SrGe₀.₂₅V₀.₇₅O₃ (space group No. 221), random alloy; r²SCAN+U; mean separation between nearest-neighbor vanadium and oxygen atoms: 1.93 angstrom; mean separation between nearest-neighbor germanium and oxygen atoms: 1.90 angstrom
Si₀.₀₆₇Sn₀.₉₃₃ (space group No. 227), random alloy; r2SCAN; mean nearest-neighbour Sn–Sn distance: 2.84 angstrom; mean separation between nearest-neighbor tin and silicon atoms: 2.65 angstrom; mean nearest-neighbour Si–Si distance: 2.42 angstrom
Sm₀.₂₆₇Hf₀.₇₃₃N (space group No. 225), random alloy; r2SCAN; mean separation between nearest-neighbor hafnium and nitrogen atoms: 2.29 angstrom; mean separation between nearest-neighbor samarium and nitrogen atoms: 2.43 angstrom
Ni₀.₇₆₇Fe₀.₂₃₃B (space group No. 63), random alloy; r2SCAN; mean separation between nearest-neighbor iron and boron atoms: 2.13 angstrom; mean separation between nearest-neighbor nickel and boron atoms: 2.15 angstrom
Cu0.492Ag0.508 (space group Fm-3m), random alloy; r2SCAN; mean nearest-neighbour Cu–Cu distance: 2.67 angstrom; mean separation between nearest-neighbor copper and silver atoms: 2.74 angstrom; mean nearest-neighbour Ag–Ag distance: 2.80 angstrom
CdSe₀.₇₄₃Te₀.₂₅₇ (space group No. 216), random alloy; r²SCAN+rVV10; mean separation between nearest-neighbor cadmium and tellurium atoms: 2.80 angstrom; mean separation between nearest-neighbor cadmium and selenium atoms: 2.65 angstrom
Sc₀.₅Mn₀.₅Pd (space group No. 123), random alloy; r2SCAN; mean nearest-neighbour Mn–Mn distance: 3.18 angstrom; mean separation between nearest-neighbor manganese and scandium atoms: 3.17 angstrom; mean separation between nearest-neighbor manganese and palladium atoms: 2.78 angstrom; mean nearest-neighbour Sc–Sc distance: 3.30 angstrom; mean separation between nearest-neighbor scandium and palladium atoms: 2.78 angstrom
ZnGe₀.₃₇₅Sn₀.₆₂₅As₂ (space group No. 122), random alloy; r²SCAN+rVV10; mean separation between nearest-neighbor tin and arsenic atoms: 2.60 angstrom; mean separation between nearest-neighbor germanium and arsenic atoms: 2.45 angstrom
Zn0.875Ru0.125O (space group P63mc), random alloy; r2SCAN (remark: Its Ru was calculated without spin, though such an ion may have a moment. In our three tests the state with spin was the lower, so these values may be a wrong state's); mean separation between nearest-neighbor zinc and oxygen atoms: 1.98 angstrom; mean separation between nearest-neighbor ruthenium and oxygen atoms: 2.10 angstrom
V0.762Ti0.238Te2 (space group C2/m), random alloy; r²SCAN+rVV10; mean separation between nearest-neighbor vanadium and tellurium atoms: 2.72 angstrom; mean separation between nearest-neighbor titanium and tellurium atoms: 2.75 angstrom
Al3.5Ir0.5C3 (space group R-3m), random alloy; r2SCAN; mean separation between nearest-neighbor aluminum and carbon atoms: 2.06 angstrom; mean separation between nearest-neighbor iridium and carbon atoms: 2.21 angstrom
Mn₀.₅Fe₀.₅Pt (space group No. 123), random alloy; r2SCAN (remark: One of its two starts of the spins gave no result, and may have been far lower, so its energies are only upper limits); mean nearest-neighbour Fe–Fe distance: 2.83 angstrom; mean separation between nearest-neighbor iron and manganese atoms: 2.83 angstrom; mean separation between nearest-neighbor iron and platinum atoms: 2.68 angstrom; mean nearest-neighbour Mn–Mn distance: 2.82 angstrom; mean separation between nearest-neighbor manganese and platinum atoms: 2.70 angstrom
Ge0.333Si2.667N4 (space group P63/m), random alloy; r2SCAN; mean separation between nearest-neighbor germanium and nitrogen atoms: 1.82 angstrom; mean separation between nearest-neighbor silicon and nitrogen atoms: 1.74 angstrom
ScAs₀.₇₆₇Sb₀.₂₃₃ (space group No. 225), random alloy; r²SCAN+rVV10; mean separation between nearest-neighbor scandium and antimony atoms: 2.86 angstrom; mean separation between nearest-neighbor scandium and arsenic atoms: 2.75 angstrom
Zn0.875Mg0.125Al2O4 (space group Fd-3m), random alloy; r2SCAN; mean separation between nearest-neighbor zinc and oxygen atoms: 1.95 angstrom; mean separation between nearest-neighbor magnesium and oxygen atoms: 1.94 angstrom
Ti₀.₇₅Fe₀.₂₅Pt₃ (space group No. 221), random alloy; r2SCAN; mean separation between nearest-neighbor iron and platinum atoms: 2.77 angstrom; mean separation between nearest-neighbor titanium and platinum atoms: 2.76 angstrom
Cr₀.₀₆₇B₀.₉₃₃As (space group No. 216), random alloy; r2SCAN; mean separation between nearest-neighbor boron and arsenic atoms: 2.08 angstrom; mean separation between nearest-neighbor chromium and arsenic atoms: 2.33 angstrom
ZrFeP₀.₇₅Si₀.₂₅ (space group No. 62), random alloy; r2SCAN; mean separation between nearest-neighbor zirconium and silicon atoms: 2.71 angstrom; mean separation between nearest-neighbor zirconium and phosphorus atoms: 2.69 angstrom; mean separation between nearest-neighbor iron and silicon atoms: 2.44 angstrom; mean separation between nearest-neighbor iron and phosphorus atoms: 2.42 angstrom
Hf₂.₂₅Ti₀.₇₅Ni₂₀B₆ (space group No. 225), random alloy; r2SCAN; mean separation between nearest-neighbor hafnium and nickel atoms: 2.54 angstrom; mean separation between nearest-neighbor hafnium and boron atoms: 2.82 angstrom; mean separation between nearest-neighbor titanium and nickel atoms: 2.48 angstrom; mean separation between nearest-neighbor titanium and boron atoms: 2.82 angstrom
Zr₀.₅Hf₀.₅C (space group No. 225), random alloy; r2SCAN; mean separation between nearest-neighbor hafnium and carbon atoms: 2.33 angstrom; mean separation between nearest-neighbor zirconium and carbon atoms: 2.35 angstrom
Mg0.114Zn0.886Te (space group P63mc), random alloy; r²SCAN+rVV10; mean separation between nearest-neighbor magnesium and tellurium atoms: 2.75 angstrom; mean separation between nearest-neighbor zinc and tellurium atoms: 2.64 angstrom
LiNb0.625Ta0.375O3 (space group R3c), random alloy; r2SCAN; mean separation between nearest-neighbor niobium and oxygen atoms: 2.00 angstrom; mean separation between nearest-neighbor tantalum and oxygen atoms: 2.00 angstrom
Cu₂GeSe₀.₇₃₃S₂.₂₆₇ (space group No. 44), random alloy; r2SCAN; mean separation between nearest-neighbor copper and selenium atoms: 2.41 angstrom; mean separation between nearest-neighbor copper and sulfur atoms: 2.28 angstrom; mean separation between nearest-neighbor germanium and selenium atoms: 2.41 angstrom; mean separation between nearest-neighbor germanium and sulfur atoms: 2.30 angstrom
RhMg₀.₇₆₇Ga₀.₂₃₃ (space group No. 221), random alloy; r2SCAN; mean separation between nearest-neighbor rhodium and gallium atoms: 2.60 angstrom; mean separation between nearest-neighbor rhodium and magnesium atoms: 2.67 angstrom
Mg0.875V0.125S (space group Fm-3m), random alloy; r2SCAN; mean separation between nearest-neighbor magnesium and sulfur atoms: 2.60 angstrom; mean separation between nearest-neighbor vanadium and sulfur atoms: 2.57 angstrom
MnRh₀.₂₅Pt₀.₇₅ (space group No. 123), random alloy; r2SCAN; mean separation between nearest-neighbor manganese and platinum atoms: 2.71 angstrom; mean separation between nearest-neighbor manganese and rhodium atoms: 2.69 angstrom; mean nearest-neighbour Pt–Pt distance: 2.82 angstrom; mean separation between nearest-neighbor platinum and rhodium atoms: 2.81 angstrom; mean nearest-neighbour Rh–Rh distance: 2.80 angstrom
In₄.₅Sc₁.₅WO₁₂ (space group No. 148), random alloy; r2SCAN; mean separation between nearest-neighbor indium and oxygen atoms: 2.19 angstrom; mean separation between nearest-neighbor scandium and oxygen atoms: 2.15 angstrom
Sc₂Te₁.₈₇₅S₁.₁₂₅ (space group No. 70), random alloy; r²SCAN+rVV10; mean separation between nearest-neighbor scandium and tellurium atoms: 2.90 angstrom; mean separation between nearest-neighbor scandium and sulfur atoms: 2.63 angstrom
As₀.₂₅Sc₃.₇₅C₃ (space group No. 220), random alloy; r2SCAN; mean separation between nearest-neighbor scandium and carbon atoms: 2.26 angstrom; mean separation between nearest-neighbor arsenic and carbon atoms: 2.03 angstrom
ZnGe₀.₇₅Sn₀.₂₅P₂ (space group No. 122), random alloy; r2SCAN; mean separation between nearest-neighbor tin and phosphorus atoms: 2.50 angstrom; mean separation between nearest-neighbor germanium and phosphorus atoms: 2.34 angstrom
MoRh₀.₂₆₇Ir₀.₇₃₃ (space group No. 51), random alloy; r2SCAN; mean separation between nearest-neighbor molybdenum and iridium atoms: 2.74 angstrom; mean separation between nearest-neighbor molybdenum and rhodium atoms: 2.74 angstrom; mean nearest-neighbour Ir–Ir distance: 2.77 angstrom; mean separation between nearest-neighbor iridium and rhodium atoms: 2.76 angstrom; mean nearest-neighbour Rh–Rh distance: 2.76 angstrom
La₀.₇₆₇In₀.₂₃₃Te (space group No. 225), random alloy; r²SCAN+rVV10; mean separation between nearest-neighbor indium and tellurium atoms: 3.28 angstrom; mean separation between nearest-neighbor lanthanum and tellurium atoms: 3.25 angstrom